First-principles data

formula; symmetry; case; method; remark; result
NaAlPb2O6; R3; -; SevenNet-0 (machine-learned potential); -; "elastic constant C44 46.42 GPa; Poisson's ratio (Hill average) 0.278; longitudinal speed of sound in a polycrystal 4.625 km/s; transverse speed of sound in a polycrystal 2.563 km/s; elastic Debye temperature 363.4 K"
MgY2ScC; P4/mmm; neutral point defect Va(Y), 30-atom supercell; r2SCAN meta-GGA; -; density of states within about 0.4 eV of the Fermi level 0.861 states/eV per atom
Ti2SnN (11-20); P6_3/mmc; film thickness 6.3 Å; r2SCAN meta-GGA; -; density of states within about 0.2 eV of the Fermi level 0.468 states/eV per atom
Ba2PtCu; R3m; (11-20) surface, 4.4 Å film; HSE06 hybrid DFT; -; density of states within about 0.2 eV of the Fermi level 0.804 states/eV per atom
Sc3Cu4Ge4; C2/m; point defect Zr(Sc) (6-fold site), 1 out of 9; DFT (PBEsol); -; density of states within about 0.4 eV of the Fermi level 0.256 states/eV per atom
LaCu3Ga4; P4/mmm; neutral point defect Va(Cu) (5-fold site), supercell size: 32 atoms, reference: pure elements; PET-MAD-S 1.6 (machine-learned potential); -; formation energy 0.7 eV
Ge4Sn2STe5; Cm; -; HSE06 hybrid DFT; doubtful: the cells may differ in a second way, such as a distortion that only some of them made, so their differences needn't come from the stated change; mean electron effective mass 0.16 electron masses
TiAuAl (11-20); P6_3/mmc; film thickness 8.8 Å; HSE12s; -; calculated band gap 0.0 eV
Te4O9; R-3; point defect Se(Te) (6-fold site), 1 out of 8; DFT-LDA; -; "calculated widest gap near the Fermi level 1.876 eV; calculated gap between filled and empty levels 1.876 eV"
CoPtF6; R-3; point defect Ga(Co), 1 out of 4; PBEsol+DMFT; -; "largest lasting moment of a d shell in the paramagnet 2.891 μB; largest instantaneous moment of a d shell 2.914 μB"
InGaNSb; Pmn2_1; -; r2SCAN+SOC; -; density of states within about 0.2 eV of the Fermi level 0.133 states/eV per atom
RbAgO2 (100); C2/c; film thickness 16.3 Å; vdW-DF-C09; -; calculated smallest direct gap 0.778 eV